{"compound": "gas-phase reaction MoCpMe(CO)3 + H2 → MoCpH(CO)3 + CH4", "method": "transition-state theory on ωB97M(2)//PBE0-D3(BJ)", "remark": "not checked against measurements; oxidative addition wasn't searched", "log10(k′/s⁻¹), with k′ the pseudo-first-order rate constant at 100 Pa co-reactant and 200 °C": -18.0, "log10(k′/s⁻¹), with k′ the pseudo-first-order rate constant at 100 Pa co-reactant and 300 °C": -14.0, "log10(k′/s⁻¹), with k′ the pseudo-first-order rate constant at 100 Pa co-reactant and 400 °C": -11.2}
{"compound": "bare ruthenium(0001)", "system": "reaction Ta(NMe2)5 → Ta(NMe2)4* + NMe2* (Ta(NMe2)5 = pentakis(dimethylamido)tantalum) at a full inhibitor layer of acetylacetone (enol) (bound by Hacac → C5H7O2* + ½ H2; 2.5 per nm²), less one molecule per cell,, surface cell area 1.57 nm²", "method": "rev-vdW-DF2//r2SCAN+rVV10", "remark": "not checked against measurements", "apparent activation energy relative to the separated reactants [eV]": 1.72, "Ea from the adsorbed state [eV]": 2.66, "TS energy on the inhibited surface relative to that on the uninhibited surface, each at its best site [eV]": 3.32}
{"compound": "ZnMe2 adsorbed on bare Ir(111)", "system": "coverage 0.98 per nm², reacted: split into ZnCH3 (on Ir) and CH3 (on Ir), 1 Zn-C bond opened", "method": "rev-vdW-DF2", "minimum C-Ir distance between adsorbate C and surface Ir [Å]": 2.12}
{"compound": "a-Si3N4 slab terminated by NH2 (4.3 nm⁻²) and NH (4.3 nm⁻²)", "system": "reaction Mo(CO)6 → MoC6O6(NH2)* (in which the surface's Si-N bond parts, with what it took from the surface in brackets) at a full inhibitor layer of HCOOH (bound by HCOOH + NH2* → CHO2* + NH3; 4.3 per nm²), in-plane cell area 1.16 nm², pressure of the gas 10 Pa", "method": "transition-state theory on optB88-vdW//r2SCAN+rVV10", "remark": "not checked against measurements; its edge-sharing tetrahedra may be unusually reactive; one patch of a glass that a learned potential made; the slab has a lower form; with estimated vibrations", "log10 of the first-order rate constant for reaction of the adsorbed species, in s⁻¹, at 250 °C": -3.4}